First-principles data

According to r2SCAN+rVV10, anatase TiO2 with 4 Zr for Ti in 8 formula units (one quasi-random cell, stress-free, space group P21) (remark: not checked against measurements) has an O contribution to the valence band maximum of 0.97, a fractional contribution of titanium to the conduction band edge of 0.92 and a fractional contribution of oxygen to the conduction band edge of 0.05.

At the r2SCAN+rVV10 level, the 8-formula-unit perovskite SrTiO₃ cell containing 1 Ca in place of Ti and 1 vacant O site (lowest-energy configuration found, zero stress, space group P1) (remark: not checked against measurements) shows an O contribution to the valence band maximum of 0.95, a fractional contribution of titanium to the conduction band edge of 0.93 and a fractional contribution of oxygen to the conduction band edge of 0.05.

According to r2SCAN+rVV10, anatase TiO₂ co-doped with 1 Sc and 1 V on Ti sites per 8 formula units (space group P-42m, lowest-energy configuration sampled, fully relaxed at zero pressure) (remark: not checked against measurements) has an O contribution to the valence band maximum of 0.97, a fractional contribution of vanadium to the conduction band edge of 0.74, a fractional contribution of titanium to the conduction band edge of 0.11, a fractional contribution of oxygen to the conduction band edge of 0.08 and a fractional contribution of scandium to the conduction band edge of 0.06.

According to r2SCAN+rVV10, SrSnO₃ (perovskite) (film orientation: (111), biaxial strain: -2%, SG: P21/c) (remark: not checked against measurements) has an O contribution to the valence band maximum of 0.94, a fractional contribution of oxygen to the conduction band edge of 0.48, a fractional contribution of tin to the conduction band edge of 0.47 and a fractional contribution of strontium to the conduction band edge of 0.05.

At the r2SCAN+rVV10 level, anatase-phase TiO₂ with 1 B substituted for Ti and 1 H inserted interstitially in a cell of 8 formula units (lowest-energy configuration found, zero stress, space group P1) (remark: not checked against measurements) shows an O contribution to the valence band maximum of 0.94, a Ti contribution to the valence band maximum of 0.06 and a fractional contribution of titanium to the conduction band edge of 0.97.

According to r2SCAN+rVV10, rutile TiO2 with 4 Al for Ti and 4 Ta for Ti in 8 formula units (lowest arrangement found, stress-free, space group P-421m) (remark: not checked against measurements) has an O contribution to the valence band maximum of 0.99, a fractional contribution of tantalum to the conduction band edge of 0.83, a fractional contribution of oxygen to the conduction band edge of 0.10 and a fractional contribution of aluminum to the conduction band edge of 0.07.

According to r2SCAN+rVV10, a coherent rutile TiO₂/SiO₂ multilayer with periodic (101) stacking (2 + 2 cation planes per period, cell relaxed to zero stress, P21/c) (remark: not checked against measurements) has an O contribution to the valence band maximum of 1, a fractional contribution of titanium to the conduction band edge of 0.87 and a fractional contribution of oxygen to the conduction band edge of 0.11.

According to r2SCAN+rVV10, SrTiO₃ (perovskite) (film orientation: (111), biaxial strain: -1%, SG: C2/c) (remark: not checked against measurements; its symmetry isn't settled) has an O contribution to the valence band maximum of 0.98 and a fractional contribution of titanium to the conduction band edge of 0.93.

According to r2SCAN+rVV10, oxygen-deficient In-doped rutile TiO₂ (4 Ti-site In and 2 O vacancies in 8 f.u.) (lowest arrangement found, stress-free, space group Imma) (remark: not checked against measurements; the rutile cell is probably only metastable) has an O contribution to the valence band maximum of 0.96, a fractional contribution of titanium to the conduction band edge of 0.83, a fractional contribution of oxygen to the conduction band edge of 0.12 and a fractional contribution of indium to the conduction band edge of 0.05.

According to r2SCAN+rVV10, Y/Ta-substituted SrTiO₃ in the perovskite structure (1 Ti-site Y and 1 Ti-site Ta per 4 f.u.) (lowest-energy configuration found, zero stress, space group P1) (remark: not checked against measurements) has an O contribution to the valence band maximum of 0.96, a fractional contribution of titanium to the conduction band edge of 0.86 and a fractional contribution of oxygen to the conduction band edge of 0.11.

According to r2SCAN+rVV10, rutile-structured TiO₂ with Ta-for-Ti and N-for-O substitutions (1 and 1, respectively, per 16-f.u. supercell) (lowest in energy of the arrangements tried, relaxed to σij = 0, Cm space group) (remark: not checked against measurements) has an O contribution to the valence band maximum of 0.72, a N contribution to the valence band maximum of 0.18, a Ti contribution to the valence band maximum of 0.09, a fractional contribution of titanium to the conduction band edge of 0.95 and a fractional contribution of oxygen to the conduction band edge of 0.05.

At the r2SCAN+rVV10 level, Sn-substituted anatase TiO₂ (1 Sn on Ti sites per 8 formula units) (film orientation: (001), biaxial strain: -2%, SG: P-42m) (remark: not checked against measurements; its symmetry isn't settled) shows an O contribution to the valence band maximum of 0.97 and a fractional contribution of titanium to the conduction band edge of 0.98.

At the r2SCAN+rVV10 level, La-doped anatase TiO₂ with 2 La substituting for Ti and 1 oxygen vacancy per 24 formula units (lowest-energy configuration found, zero stress, space group Pmm2) (remark: not checked against measurements; the anatase cell is partly reconstructed; its symmetry isn't settled) shows an O contribution to the valence band maximum of 0.87, a Ti contribution to the valence band maximum of 0.09 and a fractional contribution of titanium to the conduction band edge of 0.95.

At the r2SCAN+rVV10 level, SrHfO₃ (perovskite) (biaxially strained (001) film, ε = +2%, Pnma structure) (remark: not checked against measurements) shows an O contribution to the valence band maximum of 0.94, a fractional contribution of hafnium to the conduction band edge of 0.82, a fractional contribution of strontium to the conduction band edge of 0.13 and a fractional contribution of oxygen to the conduction band edge of 0.06.

According to r2SCAN+rVV10, rutile-structured TiO₂ with Y-for-Ti and Cl-for-O substitutions (1 and 1, respectively, per 8-f.u. supercell) (lowest in energy of the arrangements tried, relaxed to σij = 0, Cm space group) (remark: not checked against measurements; its symmetry isn't settled) has an O contribution to the valence band maximum of 0.95, a fractional contribution of titanium to the conduction band edge of 0.94 and a fractional contribution of oxygen to the conduction band edge of 0.06.

According to r2SCAN+rVV10, Ba-alloyed SrTiO₃ perovskite with 1 Ba on the Sr sublattice per 4 formula units ((110) film at -2% biaxial strain, space group Pmm2) (remark: not checked against measurements; for one orientation of the dopants; its symmetry isn't settled) has an O contribution to the valence band maximum of 0.99 and a fractional contribution of titanium to the conduction band edge of 0.93.

According to r2SCAN+rVV10, Sn-alloyed CaTiO₃ perovskite with 5 Sn on the Ti sublattice per 8 formula units (single quasirandom supercell with P1 symmetry at zero stress) (remark: not checked against measurements) has an O contribution to the valence band maximum of 0.94, a fractional contribution of titanium to the conduction band edge of 0.86 and a fractional contribution of oxygen to the conduction band edge of 0.11.

At the r2SCAN+rVV10 level, rock-salt MgO with 2 Be for Mg in 16 formula units (one quasi-random cell, (111) film clamped to the lattice of TiN, space group P1) (remark: not checked against measurements) shows an O contribution to the valence band maximum of 0.97, a fractional contribution of oxygen to the conduction band edge of 0.50, a fractional contribution of magnesium to the conduction band edge of 0.40 and a fractional contribution of beryllium to the conduction band edge of 0.10.

According to r2SCAN+rVV10, the Ruddlesden-Popper phase Ba₃Ti₂O₇ (film orientation: (001), biaxial strain: -2%, SG: I4/mmm) (remark: not checked against measurements) has an O contribution to the valence band maximum of 0.97 and a fractional contribution of titanium to the conduction band edge of 0.96.

According to r2SCAN+rVV10, rutile TiO2 with 1 Al for Ti and 1 Ta for Ti in 8 formula units (lowest arrangement found, (110) film at 0% biaxial strain, space group Cm) (remark: not checked against measurements; for one orientation of the dopants) has an O contribution to the valence band maximum of 0.98, a fractional contribution of titanium to the conduction band edge of 0.87, a fractional contribution of oxygen to the conduction band edge of 0.07 and a fractional contribution of tantalum to the conduction band edge of 0.06.

At the r2SCAN+rVV10 level, oxygen-deficient La-doped rutile TiO₂ (4 Ti-site La and 2 O vacancies in 8 f.u.) (lowest arrangement found, stress-free, space group Cc) (remark: not checked against measurements; the rutile cell is probably only metastable; the rutile cell is partly reconstructed) shows an O contribution to the valence band maximum of 0.91, a La contribution to the valence band maximum of 0.08, a fractional contribution of titanium to the conduction band edge of 0.83, a fractional contribution of oxygen to the conduction band edge of 0.10 and a fractional contribution of lanthanum to the conduction band edge of 0.07.

At the r2SCAN+rVV10 level, the Ruddlesden-Popper phase Ca₃Zr₂O₇ ((001) film at 0% biaxial strain, space group Cmc21) (remark: not checked against measurements) shows an O contribution to the valence band maximum of 0.95, a fractional contribution of zirconium to the conduction band edge of 0.81, a fractional contribution of calcium to the conduction band edge of 0.12 and a fractional contribution of oxygen to the conduction band edge of 0.07.

At the r2SCAN+rVV10 level, anatase TiO₂ co-doped with 2 Al and 1 Mo on Ti sites per 16 formula units (space group P-4m2, lowest-energy configuration sampled, fully relaxed at zero pressure) (remark: not checked against measurements) shows an O contribution to the valence band maximum of 0.96 and a fractional contribution of titanium to the conduction band edge of 0.92.

According to r2SCAN+rVV10, Ruddlesden-Popper Sr3Ti2O7 with 2 Al for Ti and 1 O vacancy in 2 formula units (lowest arrangement found, stress-free, space group Cmmm) (remark: not checked against measurements) has an O contribution to the valence band maximum of 0.98, a fractional contribution of titanium to the conduction band edge of 0.88 and a fractional contribution of oxygen to the conduction band edge of 0.08.